Computed values

HSE06 predicts that the (001) surface of TlHfSe2Cl (space group P21/m) (8.5 Å film) has a computed smallest direct gap of 1.993 eV. HSE06 gives Pb$_2$HgS$_3$ (100) (space group C2/m, #12) (slab thickness = 12.0 Å) a computed smallest direct gap of 1.849 eV. HISS+SOC gives the (100) surface of SrLaAgSe3 (space group P21/m) (22.9 Å film) a computed smallest direct gap of 2.245 eV. HSE06 predicts that HfZrO$_4$ (110) (space group I4$_1$/amd, #141) (slab thickness = 7.1 Å) has a computed smallest direct gap of 4.868 eV.